First-principles data

HoCr2O5 (P-1, #2) by r2SCAN+U → compression modulus 165 GPa
In3As5F12 (P6_3mc, #186) by r2SCAN+rVV10 → compression modulus 45 GPa
Li3CoPt4 (I4/mmm, #139) by r2SCAN → compression modulus 135 GPa
PbY2ZrO6 (R3, #146) by r2SCAN → compression modulus 134 GPa
Ti4Cr2SiC5 (P6_3/mmc, #194) by r2SCAN → compression modulus 196 GPa
CrOs2Rh2 (R-3m, #166) by r2SCAN → compression modulus 277 GPa
Rb3Y2(AsO4)3 (Ia-3d, #230) by r2SCAN → compression modulus 82 GPa
Fe23O25 (P-1, #2) by r2SCAN+U → compression modulus 170 GPa [measured: Fe0.92O (alloy, rock-salt (B1), Fm-3m): bulk modulus 147 GPa (298 K, isothermal, pressure derivative fixed at 4, diamond-anvil x-ray diffraction)]
MgAl4V3O4(BO3)4 (Pm, #6) by r2SCAN+U → compression modulus 175 GPa
Co5Ni3 (Im-3m, #229) by r2SCAN → compression modulus 195 GPa
BaAu2GeS4 (Pban, #50) by r2SCAN → compression modulus 30 GPa
SrY3Cu4O8 (R-3m) by r2SCAN → compression modulus 109 GPa
MnCoB2 (Pmc21) by r2SCAN → compression modulus 256 GPa
Hf2TaC2N (P-3m1, #164) by r2SCAN → compression modulus 286 GPa
Na3AgPdPtSe4 (Pmn21) by r2SCAN+rVV10 → compression modulus 44 GPa
Li6Nb4Mn5H30 (Imm2) by r2SCAN → compression modulus 97 GPa
AlMo2(BO3)3 (P-3) by r2SCAN+U → compression modulus 204 GPa
ScBe4C2N (R3m, #160) by r2SCAN → compression modulus 202 GPa
Mn4Ni2Cu2N (I4/mmm, #139) by r2SCAN → compression modulus 139 GPa
BaIn2BiSb (P2/m, #10) by r2SCAN+rVV10 → compression modulus 37 GPa
Mn3Fe4Co (I4/mmm, #139) by r2SCAN → compression modulus 147 GPa
Co2Si3 (P-3m1) by r2SCAN → compression modulus 210 GPa
CoMnO3(OH) (Pc, #7) by r2SCAN+rVV10 → compression modulus 221 GPa
Mn3As (Pm-3n, #223) by r2SCAN → compression modulus 63 GPa
TiPt6Cu5 (Cmmm, #65) by r2SCAN → compression modulus 217 GPa
Mg7MnV2O10 (C2/m) by r2SCAN+U → compression modulus 169 GPa
Fe2ZnGa (P4/mmm, #123) by r2SCAN → compression modulus 139 GPa
Zn2OS (I-42d, #122) by r2SCAN → compression modulus 108 GPa
KRu3Mo2O14 (R-3m, #166) by r2SCAN+U → compression modulus 42 GPa
Sc2Ni3Si (P63/mmc) by r2SCAN → compression modulus 156 GPa
zinc thiogallate (ZnGa2S4) (P-3m1, #164) by r2SCAN → compression modulus 57 GPa
V6PS (Pm-3, #200) by r2SCAN → compression modulus 220 GPa